Computed values

## the reaction Ni(CH2CHCH2)2* → Ni(CH2CHCH2)* + CH2CHCH2* on Ni-terminated δ-Ni2Si(100) (axes b < a < c) precovered with 5.7 Cl per nm², 1.05 nm² cell
harmonic transition-state theory on optB88-vdW//rev-vdW-DF2 results
remark: the same calculation in rev-vdW-DF2 missed its lab check on clean surfaces' barriers; the saddle has no imaginary mode on a rigid slab; close to its periodic image, so may depend on the cell's size; may be too fast, as any rise to the separated fragments isn't counted
log10 of the rate constant of the forward reaction in s⁻¹ at 200 °C: 7.2
log10 of the rate constant of the forward reaction in s⁻¹ at 300 °C: 8.2
log10 of the rate constant of the forward reaction in s⁻¹ at 400 °C: 8.9
log10 of the reactive sticking probability at 300 °C, assuming no blocking by the layer: 0.0

## H loss from SiH₂Br₂* to give SiHBr₂* and H* on Si-terminated C49-TiSi₂(021) (a axis shortest, b axis longest)
harmonic transition-state theory on r2SCAN+rVV10//rev-vdW-DF2 results
remark: the same calculation in rev-vdW-DF2 missed its lab check on barriers; the path may rise further; only an estimate, as no saddle converged
log10 of the rate constant of the forward reaction in s⁻¹ at 200 °C: 8.7
log10 of the rate constant of the forward reaction in s⁻¹ at 300 °C: 9.3
log10 of the rate constant of the forward reaction in s⁻¹ at 400 °C: 9.6
log10 k_b (s⁻¹ per site, unit coverages) at 300 °C: -0.8
log10 of the fraction of gas-phase collisions with the surface that lead to reaction at 300 °C: -4.0

## surface step CH₂CHCH* + O* → CHCHCH* + OH* on the (100) face of rhodium
harmonic transition-state theory on r2SCAN+rVV10//rev-vdW-DF2 results
remark: the same calculation in rev-vdW-DF2 missed its lab check on barriers; a lower path, on which other bonds change too, may exist
200 °C forward rate constant per site at unit coverages, log10(k/s⁻¹): -0.7
300 °C forward rate constant per site at unit coverages, log10(k/s⁻¹): 1.7
400 °C forward rate constant per site at unit coverages, log10(k/s⁻¹): 3.4
log10 k_b (s⁻¹ per site, unit coverages) at 300 °C: -0.1

## the reaction SiH3N(CH3)2* → N(CH3)2* + SiH3* on Ni/Si-terminated NiSi(111) precovered with 1.9 acac per nm², 1.54 nm² cell, acac: acetylacetonate
harmonic transition-state theory on optB88-vdW//rev-vdW-DF2 results
remark: the same calculation in rev-vdW-DF2 missed its lab check on clean surfaces' barriers; an adsorbed state may be short-lived; no saddle, and the path may rise further; may be too fast, as any rise to the separated fragments isn't counted
log10 of the rate constant of the forward reaction in s⁻¹ at 200 °C: 6.0
log10 of the rate constant of the forward reaction in s⁻¹ at 300 °C: 6.8
log10 of the rate constant of the forward reaction in s⁻¹ at 400 °C: 7.4

## the reaction Al(CH3O)I* → AlI* + CH3O* on Al-terminated D023-ZrAl3(110)
harmonic transition-state theory on optB88-vdW//rev-vdW-DF2 results
remark: the same calculation in rev-vdW-DF2 missed its lab check on barriers
log10 of the rate constant of the forward reaction in s⁻¹ at 200 °C: 4.7
log10 of the rate constant of the forward reaction in s⁻¹ at 300 °C: 6.0
log10 of the rate constant of the forward reaction in s⁻¹ at 400 °C: 7.0
log10 k_b (s⁻¹ per site, unit coverages) at 300 °C: 8.9

## surface reaction H₂(ad) → 2 H(ad) on Mo(110) with coadsorbed PF₃ (3.6 nm⁻²), supercell area of 1.12 nm²
harmonic transition-state theory on rev-vdW-DF2 results
remark: this method missed its lab check on clean surfaces' barriers; it may split as it lands
log10 of the rate constant of the forward reaction in s⁻¹ at 200 °C: 12.4
log10 of the rate constant of the forward reaction in s⁻¹ at 300 °C: 12.5
log10 of the rate constant of the forward reaction in s⁻¹ at 400 °C: 12.6

## surface step CHCCHCHCCH₂C* + O* → CCH₂CCHCHCC* + OH* on the (100) face of iridium
harmonic transition-state theory on r2SCAN+rVV10//rev-vdW-DF2 results
remark: the same calculation in rev-vdW-DF2 missed its lab check on barriers
200 °C forward rate constant per site at unit coverages, log10(k/s⁻¹): -0.9
300 °C forward rate constant per site at unit coverages, log10(k/s⁻¹): 1.6
400 °C forward rate constant per site at unit coverages, log10(k/s⁻¹): 3.4
log10 k_b (s⁻¹ per site, unit coverages) at 300 °C: 3.1

## reaction Ru(EtCp)2* → Ru(cyclo[C(CHCH3)CHCHCHCH])(EtCp)* + H* on Al-terminated RuAl(100) precovered with 14.9 Al per nm², supercell area of 1.61 nm²
harmonic transition-state theory on r2SCAN+rVV10//rev-vdW-DF2 results
remark: the same calculation in rev-vdW-DF2 missed its lab check on clean surfaces' barriers; the barrier may be too high, as the path starts above the reactants' lowest state; the layer is metastable; only an estimate, as no saddle converged; may be too fast, as any rise to the separated fragments isn't counted
log10 of the rate constant of the forward reaction in s⁻¹ at 200 °C: -5.3
log10 of the rate constant of the forward reaction in s⁻¹ at 300 °C: -2.2
log10 of the rate constant of the forward reaction in s⁻¹ at 400 °C: 0.1
log10 of the fraction of gas-phase collisions with the surface that lead to reaction at 300 °C: -11.6

## the reaction cyclo[CH(SiH2)CHCHCHCH]* → (Cp)* + SiH2* on Si-terminated HfSi(210) (axes b < c < a)
harmonic transition-state theory on optB88-vdW//rev-vdW-DF2 results
remark: the same calculation in rev-vdW-DF2 missed its lab check on barriers
log10 of the rate constant of the forward reaction in s⁻¹ at 200 °C: 11.0
log10 of the rate constant of the forward reaction in s⁻¹ at 300 °C: 11.6
log10 of the rate constant of the forward reaction in s⁻¹ at 400 °C: 12.0
log10 k_b (s⁻¹ per site, unit coverages) at 300 °C: 4.0

## reaction Ru(dmpd)2* → Ru(CH3C(CH)CHC(CH2)CH3)(dmpd)* + H* on Ru(0001) precovered with 1.3 dmpd per nm², 1.59 nm² cell, dmpd: 2,4-dimethylpentadienyl
harmonic transition-state theory on optB88-vdW//rev-vdW-DF2 results
remark: the same calculation in rev-vdW-DF2 missed its lab check on clean surfaces' barriers; may be too fast, as any rise to the separated fragments isn't counted
log10 of the rate constant of the forward reaction in s⁻¹ at 200 °C: 11.0
log10 of the rate constant of the forward reaction in s⁻¹ at 300 °C: 11.5
log10 of the rate constant of the forward reaction in s⁻¹ at 400 °C: 11.9

## the reaction SiH4* → SiH3* + H* on Si-terminated CoSi2(111) precovered with 3.4 acac per nm², 1.49 nm² cell, acac: acetylacetonate
harmonic transition-state theory on RPBE//rev-vdW-DF2 results
remark: the surface itself rearranges; the layer rearranges into a lower form than its reference; the layer has a lower arrangement that the search missed; counts from the reactant's rearranged layer; the top may be too high, as its layer is in a higher form than the reactant's
log10 of the rate constant of the forward reaction in s⁻¹ at 200 °C: -10.0
log10 of the rate constant of the forward reaction in s⁻¹ at 300 °C: -6.6
log10 of the rate constant of the forward reaction in s⁻¹ at 400 °C: -4.1

## Cu(acac)2(ads) → Cu(acac)(ads) + acac(ads) on CH₃CH(CH₂)CH₃-precovered θ-CuAl₂(001), Al termination (1.6 CH₃CH(CH₂)CH₃/nm²), 1.83 nm² cell, acac: acetylacetonate
harmonic transition-state theory on r2SCAN+rVV10//rev-vdW-DF2 results
remark: the same calculation in rev-vdW-DF2 missed its lab check on clean surfaces' barriers; the surface itself rearranges; a bond is so stretched that an adsorbate may be little more than its pieces; the layer rearranges into a lower form than its reference; an adsorbed state may be short-lived; it may split as it lands; counts from the reactant's rearranged layer; may be too fast, as any rise to the separated fragments isn't counted
log10 of the rate constant of the forward reaction in s⁻¹ at 200 °C: 12.1
log10 of the rate constant of the forward reaction in s⁻¹ at 300 °C: 12.2
log10 of the rate constant of the forward reaction in s⁻¹ at 400 °C: 12.2

## reaction SiH3CH3* → CH3* + SiH3* on Si-terminated PtSi(011) (axes b < a < c) precovered with 15.8 Si per nm², supercell area of 1.58 nm²
harmonic transition-state theory on r2SCAN+rVV10//rev-vdW-DF2 results
remark: the same calculation in rev-vdW-DF2 missed its lab check on clean surfaces' barriers; the search may have missed a lower arrangement of the layer
log10 of the rate constant of the forward reaction in s⁻¹ at 200 °C: -8.1
log10 of the rate constant of the forward reaction in s⁻¹ at 300 °C: -4.7
log10 of the rate constant of the forward reaction in s⁻¹ at 400 °C: -2.2
log10 of the fraction of gas-phase collisions with the surface that lead to reaction at 300 °C: -16.8

## dissociation of adsorbed AlH₃Cl into AlH₃* and Cl* on Al-terminated NiAl(100)
harmonic transition-state theory on optB88-vdW//rev-vdW-DF2 results
remark: the same calculation in rev-vdW-DF2 missed its lab check on barriers
log10 of the rate constant of the forward reaction in s⁻¹ at 200 °C: 9.6
log10 of the rate constant of the forward reaction in s⁻¹ at 300 °C: 10.2
log10 of the rate constant of the forward reaction in s⁻¹ at 400 °C: 10.5
log10 k_b (s⁻¹ per site, unit coverages) at 300 °C: 9.1

## reaction Hf(NH3)CpCl2* → Hf(NH2)CpCl2* + H* on Hf/N-terminated HfN(100)
harmonic transition-state theory on rev-vdW-DF2 results
remark: this method missed its lab check on barriers; the barrier may be too low, as DFT didn't follow the whole path
log10 of the rate constant of the forward reaction in s⁻¹ at 200 °C: 7.6
log10 of the rate constant of the forward reaction in s⁻¹ at 300 °C: 8.5
log10 of the rate constant of the forward reaction in s⁻¹ at 400 °C: 9.2
log10 k_b (s⁻¹ per site, unit coverages) at 300 °C: -7.8

## reaction Cu(hfac)2* + H* → Cu(hfac)* + Hhfac* on Cu(111), Hhfac: hexafluoroacetylacetone (enol), hfac: hexafluoroacetylacetonate
harmonic transition-state theory on RPBE//rev-vdW-DF2 results
remark: a lower path, on which other bonds change too, may exist; a lower minimum lies just before the saddle; only an estimate, as no saddle converged
200 °C forward rate constant per site at unit coverages, log10(k/s⁻¹): -3.9
300 °C forward rate constant per site at unit coverages, log10(k/s⁻¹): -0.9
400 °C forward rate constant per site at unit coverages, log10(k/s⁻¹): 1.2

## MoI₄* + SiH₃* → MoI₃* + SiH₃I* on Mo₅Si₃(110) (Si termination)
harmonic transition-state theory on r2SCAN+rVV10//rev-vdW-DF2 results
remark: the same calculation in rev-vdW-DF2 missed its lab check on barriers; only an estimate, as no saddle converged
200 °C forward rate constant per site at unit coverages, log10(k/s⁻¹): 2.9
300 °C forward rate constant per site at unit coverages, log10(k/s⁻¹): 4.5
400 °C forward rate constant per site at unit coverages, log10(k/s⁻¹): 5.7
log10 k_b (s⁻¹ per site, unit coverages) at 300 °C: -6.7

## the reaction SiH2I2* → SiHI2* + H* on Si-terminated TaSi2(10-12) precovered with 11.8 Si per nm², 1.53 nm² cell
harmonic transition-state theory on rev-vdW-DF2 results
remark: this method missed its lab check on clean surfaces' barriers
log10 of the rate constant of the forward reaction in s⁻¹ at 200 °C: 8.1
log10 of the rate constant of the forward reaction in s⁻¹ at 300 °C: 8.8
log10 of the rate constant of the forward reaction in s⁻¹ at 400 °C: 9.3
log10 k_b (s⁻¹ per site, unit coverages) at 300 °C: -0.8
log10 of the fraction of gas-phase collisions with the surface that lead to reaction at 300 °C: -2.2

## Ni(CH₂CHCH)_ads → Ni_ads + CH₂CHCH_ads step on the Al-terminated Ni₂Al₃(10-11) surface
harmonic transition-state theory on r2SCAN+rVV10//rev-vdW-DF2 results
remark: the same calculation in rev-vdW-DF2 missed its lab check on barriers
log10 of the rate constant of the forward reaction in s⁻¹ at 200 °C: 6.5
log10 of the rate constant of the forward reaction in s⁻¹ at 300 °C: 7.6
log10 of the rate constant of the forward reaction in s⁻¹ at 400 °C: 8.4
log10 k_b (s⁻¹ per site, unit coverages) at 300 °C: 10.4

## surface reaction CF₃C(O)CHC(CF)O* → CF₂C(O)CHC(CF)O* + F* over η2-CuAl(001) (Al/Cu termination, b < c < a setting)
harmonic transition-state theory on rev-vdW-DF2 results
remark: this method missed its lab check on barriers
log10 of the rate constant of the forward reaction in s⁻¹ at 200 °C: 10.1
log10 of the rate constant of the forward reaction in s⁻¹ at 300 °C: 10.5
log10 of the rate constant of the forward reaction in s⁻¹ at 400 °C: 10.8
log10 k_b (s⁻¹ per site, unit coverages) at 300 °C: -3.3

## splitting of surface-bound MoF₅ into adsorbed MoF₄ and one fluorine adatom on the silicon-terminated (112) face of tetragonal MoSi₂ precovered with 6.5 chlorine atoms per square nanometer, supercell area of 1.24 nm²
harmonic transition-state theory on optB88-vdW//rev-vdW-DF2 results
remark: the same calculation in rev-vdW-DF2 missed its lab check on clean surfaces' barriers; the surface itself rearranges; the layer rearranges into a higher form than its reference, and a lower one may exist; may include a further rebuilding of the surface; may be too fast, as any rise to the separated fragments isn't counted
log10 of the rate constant of the forward reaction in s⁻¹ at 200 °C: 5.5
log10 of the rate constant of the forward reaction in s⁻¹ at 300 °C: 6.5
log10 of the rate constant of the forward reaction in s⁻¹ at 400 °C: 7.1
log10 of the reactive sticking probability at 300 °C, assuming no blocking by the layer: -0.1

## conversion of surface-bound SiH₃N(C(CH₃)(NCH(CH₃)₂))(CH(CH₃)₂) to surface-bound SiH₂N(C(CH₃)(NCH(CH₃)₂))(CH(CH₃)₂) plus one hydrogen adatom on the cobalt/silicon-terminated (100) face of CoSi
harmonic transition-state theory on RPBE//rev-vdW-DF2 results
remark: a lower, chelated state may have been missed; it probably has a faster way to split
log10 of the rate constant of the forward reaction in s⁻¹ at 200 °C: 11.0
log10 of the rate constant of the forward reaction in s⁻¹ at 300 °C: 11.5
log10 of the rate constant of the forward reaction in s⁻¹ at 400 °C: 11.8